First-principles data

α-cristobalite SiO2(101) surface with 4.9 single silanol groups per nm², Sb atom (in C2H6O2Sb; bonded to 2 O, and to O of the surface) of the adsorbed product of the step O-Sb(OEt)2* + H2O → O-Sb(OH)(OEt)* + EtOH (earlier: Sb(OEt)3 binds at O-H and loses OEt as EtOH), surface coverage 0.61 nm⁻² by HSE06 ΔSCF on r2SCAN+rVV10 geometries (remark: not checked against measurements; the product may have lower forms; less sure, as electrons probably drifted into a level that the hole pulls down) → core-level Sb 3d5/2 binding-energy shift (relative to Sb bonded to 3 O in gaseous Sb(OEt)3) 0.92 eV